{"compound": "Ga₃PN₂", "space_group": "No. 2", "method": "RPBE", "remark": "doubtful: it includes the strain energy of another functional's geometry", "mixing energy relative to GaP and GaN in the R-3m structure [meV atom⁻¹]": 3.074}